Calculated properties

ordered Ga0.75Al0.25P in Pmm2 / PBEsol / E_f -0.45 eV/atom